ordered Hg0.8Cd0.2Te (No. 44) by DFT (LDA) -> formation enthalpy -0.18 eV atom⁻¹